## La2GaO2 in I4/mmm
DFT (PBEsol) results
ΔE_f: -2.38 eV atom⁻¹

## trigonal Hg₃Mg₃SSe₅ in #156
DFT (PBEsol) results
ΔE_f: -0.69 eV atom⁻¹

## monoclinic Hf₂NbO₈Ti in #8
DFT (r2SCAN) results
ΔE_f: -3.46 eV atom⁻¹

## cubic CoHfIrSc in #216
MACE-MPA-0 (machine-learned potential) results
ΔE_f: -0.73 eV atom⁻¹

## rhombohedral SbSnTe₃ in #148
SevenNet-l3i5 (machine-learned potential) results
remark: doubtful: it includes the strain energy of another functional's geometry
ΔE_f: -0.09 eV atom⁻¹

## Pd2S3 in R-3m
r2SCAN+rVV10 results
ΔE_f: -0.30 eV atom⁻¹

## monoclinic Ba₂O₂S₂Si in #11
SOGGA results
remark: doubtful: it includes the strain energy of another functional's geometry
ΔE_f: -2.35 eV atom⁻¹

## tetragonal FeHfMnRh in #93
mBEEF results
remark: doubtful: it includes the strain energy of another functional's geometry
ΔE_f: -0.38 eV atom⁻¹

## cubic GaGeNb₆ in #200
DFT (PBEsol) results
ΔE_f: -0.28 eV atom⁻¹

## orthorhombic CdO₄V₂ in #63
DFT (r2SCAN) results
remark: not the ground state; doubtful: it relaxed to a cell whose proportions differ from the given one's by over 8%
ΔE_f: -2.19 eV atom⁻¹

## monoclinic Pt₇Ta in #12
hybrid DFT (HSE06) results
remark: doubtful: it includes the strain energy of another functional's geometry
ΔE_f: -0.52 eV atom⁻¹

## tetragonal MnPb₄Se₄Te in #82
DFT-LDA results
ΔE_f: -0.32 eV atom⁻¹

## Heusler Co₂MnSb in #225
DFT (PBEsol) results
ΔE_f: -0.08 eV atom⁻¹

## tetragonal AlFeSe₄Sr in #125
MACE-MPA-0 (machine-learned potential) results
ΔE_f: -0.91 eV atom⁻¹

## Cd5HgS4Se2 in P3m1
DFT (PBEsol) results
ΔE_f: -0.52 eV atom⁻¹

## AgPt2CoAl4 in Cmmm
SevenNet-l3i5 (machine-learned potential) results
remark: doubtful: it relaxed to a cell whose proportions differ from the given one's by over 8%
ΔE_f: -0.66 eV atom⁻¹

## triclinic C₁₀H₁₀AuN₂Te₈ in #2
rVV10 results
ΔE_f: 0.21 eV atom⁻¹

## orthorhombic Hg₃La₂Pt₃ in #38
DFT-LDA results
remark: doubtful: it includes the strain energy of another functional's geometry
ΔE_f: -0.63 eV atom⁻¹

## tetragonal MgN₄SrTi₂ in #99
hybrid DFT (HSE06) results
ΔE_f: -1.29 eV atom⁻¹

## tetragonal Ag₄CeIn₂Y in #123
SOGGA11 results
remark: doubtful: it includes the strain energy of another functional's geometry
ΔE_f: -0.22 eV atom⁻¹

## hexagonal AuCu₃InNi in #187
RPA@r2SCAN results
ΔE_f: -0.01 eV atom⁻¹

## orthorhombic Al₄AsNP₂ in #25
DFT (PBEsol) results
ΔE_f: -0.61 eV atom⁻¹

## LaAuSe in P4/nmm
PET-MAD-S 1.6 (machine-learned potential) results
ΔE_f: -1.30 eV atom⁻¹

## CrRuGa in P3m1
DFT (r2SCAN) results
ΔE_f: -0.13 eV atom⁻¹